Computed values

Calculations on a H_i-F_O pair in α-quartz silica (total spin moment of 0 μB in the +2 charge state and 1 μB in the +1 charge state, with a metastable structure in the +1 charge state) with DD-r2SCAN (remark: one charge is never the lowest (negative U); the pair isn't bound at some charges) yield a mass-weighted displacement ΔQ between the charge states (+2/+1) of 9.95 amu^½ Å and a largest displacement of an atom between the charge states (+2/+1) of 0.76 Å.
Calculations on a H_i-Ge_Si pair in 4H-silicon carbide (Si(k) site, total magnetization 1 μ_B (q = 0) and 0 μ_B (q = -1)) with HSE06 (remark: one charge is never the lowest (negative U); the pair isn't bound at some charges) yield a mass-weighted displacement ΔQ between the charge states (0/-1) of 1.10 amu^½ Å and a largest displacement of an atom between the charge states (0/-1) of 0.18 Å.
With HISS, we obtain for a Ga_i-P_N pair in wurtzite gallium nitride (space group P63mc) (spin-polarized, total moment 1 μB at charge state +2 and 0 μB at charge state +1) (remark: one charge is never the lowest (negative U)) a mass-weighted displacement ΔQ between the charge states (+2/+1) of 3.74 amu^½ Å and a largest displacement of an atom between the charge states (+2/+1) of 0.41 Å.
With HISS, we obtain for C on O's site in HfO2 (space group Pca21) (on the O site with 4 Hf neighbours at a mean 2.18 Å, net spin 1 μB at charge -1 and 0 μB at charge -2) a mass-weighted displacement ΔQ between the charge states (-1/-2) of 3.02 amu^½ Å and a largest displacement of an atom between the charge states (-1/-2) of 0.11 Å.
With HISS, we obtain for a Na_i-Au_Si pair in silicon-I (spin-polarized, total moment 1 μB at charge state +1 and 0 μB at charge state 0) (remark: the spin is unsure) a mass-weighted displacement ΔQ between the charge states (+1/0) of 1.65 amu^½ Å and a largest displacement of an atom between the charge states (+1/0) of 0.11 Å.
Calculations on a Si_N-Mg_Si pair in β-silicon nitride (nitrogen site having 3 silicon neighbours, mean distance 1.74 Å, excess of spin-up over spin-down worth 0 μB at charge -1 and 1 μB at charge -2, charge -1 relaxed to a metastable form) with HISS yield a mass-weighted displacement ΔQ between the charge states (-1/-2) of 3.34 amu^½ Å and a largest displacement of an atom between the charge states (-1/-2) of 0.49 Å.